First-principles data

According to r2SCAN+U, CsMnF4 (P4/n) has a volumetric mass density of 4.35 g/cc and a ΔE vs. competing phases of -18 meV atom⁻¹.

At the DFT (r2SCAN) level, FeRhIr (P4mm) shows a volumetric mass density of 14.49 g/cc, a ΔE vs. competing phases of 59 meV atom⁻¹, an atomisation energy per atom of 5.85 eV atom⁻¹ and a density of states at the Fermi energy of 0.76 per eV per atom.

According to DFT (r2SCAN), Ba2FeSbO6 (R-3m) has a volumetric mass density of 6.45 g/cc, a ΔE vs. competing phases of 49 meV atom⁻¹ and an atomisation energy per atom of 5.14 eV atom⁻¹.

According to DFT (r2SCAN), GdPt2 (Fd-3m) has a volumetric mass density of 16.08 g/cc, an atomisation energy per atom of 6.27 eV atom⁻¹ and a density of states at the Fermi energy of 0.48 per eV per atom.

According to DFT (PBE), AgCd2I7 (I212121) has a volumetric mass density of 1.29 g/cc, a ΔE vs. competing phases of 32 meV atom⁻¹ and an atomisation energy per atom of 1.72 eV atom⁻¹.

At the r2SCAN+U+rVV10 level, Ca2Fe5O10 (C2/m) shows a volumetric mass density of 4.11 g/cc and a ΔE vs. competing phases of 90 meV atom⁻¹.

At the rev-vdW-DF2 level, KAs4O6Br (P6/mmm) shows a volumetric mass density of 3.94 g/cc and a ΔE vs. competing phases of -30 meV atom⁻¹.

At the DFT (PBE) level, ordered In0.5Al0.5F2 (C2) shows a volumetric mass density of 2.59 g/cc, a ΔE vs. competing phases of 50 meV atom⁻¹ and an atomisation energy per atom of 4.59 eV atom⁻¹.

According to DFT (r2SCAN), SrNb2V2O11 (Cm) has a volumetric mass density of 3.86 g/cc, a ΔE vs. competing phases of -2 meV atom⁻¹ and an atomisation energy per atom of 6.32 eV atom⁻¹.

At the r2SCAN+D4 level, Zr3Te4Cl4 (P3m1) shows a volumetric mass density of 4.48 g/cc and a ΔE vs. competing phases of 167 meV atom⁻¹.

According to DFT (r2SCAN), Hf2NiAsP (P63/mmc) has a volumetric mass density of 10.62 g/cc, an atomisation energy per atom of 5.83 eV atom⁻¹ and a density of states at the Fermi energy of 0.16 per eV per atom.

According to r2SCAN+rVV10, AlAcF6 (R-3m) has a volumetric mass density of 6.32 g/cc, a ΔE vs. competing phases of -6 meV atom⁻¹ and an atomisation energy per atom of 5.89 eV atom⁻¹.

According to DFT (r2SCAN), MnRuAs (Pnma) has a volumetric mass density of 8.52 g/cc, a ΔE vs. competing phases of 23 meV atom⁻¹, an atomisation energy per atom of 4.50 eV atom⁻¹ and a density of states at the Fermi energy of 0.12 per eV per atom.

According to DFT (r2SCAN), NaSr2TcH6 (Fm-3m) has a volumetric mass density of 4.17 g/cc, a ΔE vs. competing phases of -42 meV atom⁻¹ and an atomisation energy per atom of 3.03 eV atom⁻¹.

At the r2SCAN+rVV10 level, PdCl3 (C2/m) shows a volumetric mass density of 4.10 g/cc, a ΔE vs. competing phases of 42 meV atom⁻¹ and an atomisation energy per atom of 2.69 eV atom⁻¹.

At the DFT (r2SCAN) level, Fe2TiAl (Fm-3m) shows a volumetric mass density of 6.38 g/cc, a ΔE vs. competing phases of 43 meV atom⁻¹ and a density of states at the Fermi energy of 0.78 per eV per atom.

According to DFT (r2SCAN), LaCo3Cu2As3 (Cmcm) (no spin) has a volumetric mass density of 8.16 g/cc, an atomisation energy per atom of 4.20 eV atom⁻¹ and a density of states at the Fermi energy of 0.62 per eV per atom.

According to DFT (r2SCAN), Mg7Ag (P4/mmm) has a volumetric mass density of 2.68 g/cc, an atomisation energy per atom of 1.89 eV atom⁻¹ and a density of states at the Fermi energy of 0.38 per eV per atom.

According to DFT (r2SCAN), CdOsF6 (R-3) has a volumetric mass density of 6.09 g/cc, a ΔE vs. competing phases of 9 meV atom⁻¹ and an atomisation energy per atom of 3.90 eV atom⁻¹.

At the r2SCAN+rVV10 level, GaAsO3 (P-31c) shows a volumetric mass density of 4.90 g/cc, a ΔE vs. competing phases of 28 meV atom⁻¹ and an atomisation energy per atom of 4.62 eV atom⁻¹.

At the r2SCAN+rVV10 level, UPdSb (P63mc) shows a volumetric mass density of 11.18 g/cc, a ΔE vs. competing phases of -44 meV atom⁻¹, an atomisation energy per atom of 5.14 eV atom⁻¹ and a density of states at the Fermi energy of 0.19 per eV per atom.

At the DFT (r2SCAN) level, ThMnSi (P4/nmm) shows a volumetric mass density of 8.40 g/cc, a ΔE vs. competing phases of -6 meV atom⁻¹, an atomisation energy per atom of 5.17 eV atom⁻¹ and a density of states at the Fermi energy of 0.43 per eV per atom.

According to DFT (PBE), CuO (I4/mmm) has a volumetric mass density of 5.67 g/cc, a ΔE vs. competing phases of 156 meV atom⁻¹, an atomisation energy per atom of 3.74 eV atom⁻¹ and a density of states at the Fermi energy of 0.39 per eV per atom. Experiment gives CuO (C2/c) a cohesive energy of 744.8 kJ/mol, or 3.86 eV per atom (298 K). Experiment gives CuO (monoclinic, C2/c) a density of 6.45 g/cm³ (293 K).

At the r2SCAN+rVV10 level, NbReO5Cl2 (Cm) shows a volumetric mass density of 4.45 g/cc, an atomisation energy per atom of 5.38 eV atom⁻¹ and a density of states at the Fermi energy of 0.126 per eV per atom.

At the DFT (r2SCAN) level, AgSH (Aem2) shows a volumetric mass density of 4.07 g/cc, a ΔE vs. competing phases of 4 meV atom⁻¹ and an atomisation energy per atom of 2.86 eV atom⁻¹.

At the DFT (PBE) level, LaZn2 (Imma) shows a volumetric mass density of 6.63 g/cc, an atomisation energy per atom of 2.52 eV atom⁻¹ and a density of states at the Fermi energy of 0.94 per eV per atom.

At the DFT (r2SCAN) level, CaZn2As2 (P-3m1) shows a volumetric mass density of 5.12 g/cc and an atomisation energy per atom of 2.96 eV atom⁻¹. Experiment gives CaZn2As2 (P-3m1) a density of 5.06 g/cm³ (CaAl2Si2 type, X-ray density, X-ray diffraction).

According to r2SCAN+rVV10, Rb2CeBr6 (Fm-3m) has a volumetric mass density of 4.13 g/cc, a ΔE vs. competing phases of 6 meV atom⁻¹ and an atomisation energy per atom of 3.58 eV atom⁻¹.

According to DFT (r2SCAN), TlCl (P63/mmc) has a volumetric mass density of 6.00 g/cc, a ΔE vs. competing phases of 16 meV atom⁻¹ and an atomisation energy per atom of 2.85 eV atom⁻¹. In the lab, TlCl (Pm-3m) shows a cohesive energy of 508 kJ/mol (heats of formation). In the lab, TlCl (cubic, Pm-3m) shows a density of 7 g/cm³ (293 K).

At the DFT (PBE) level, Cs3CoI5 (P-43m) shows a volumetric mass density of 3.43 g/cc, a ΔE vs. competing phases of 29 meV atom⁻¹ and an atomisation energy per atom of 2.59 eV atom⁻¹.

At the DFT (r2SCAN) level, TiNiIn2 (Cmcm) shows a volumetric mass density of 7.79 g/cc, a ΔE vs. competing phases of 163 meV atom⁻¹, an atomisation energy per atom of 3.68 eV atom⁻¹ and a density of states at the Fermi energy of 0.36 per eV per atom.

At the DFT (PBE) level, Ni2In-type Mg2Si shows a volumetric mass density of 2.25 g/cc, a ΔE vs. competing phases of 156 meV atom⁻¹, an atomisation energy per atom of 2.52 eV atom⁻¹ and a density of states at the Fermi energy of 0.33 per eV per atom. In the lab, Mg2Si (Fm-3m) shows a density of 1.95 g/cm³.